Simulation summary

[PBEsol on HSE06 geometries] C (Fd-3m), Be on C's site next to interstitial H, charge 0, spin 1/2, about Cs symmetry (remark: probably depends on the cell's size): net spin on all the Be atoms = 0.06 electrons, net spin on all the C atoms = 0.92 electrons, net spin on all the H atoms = 0.02 electrons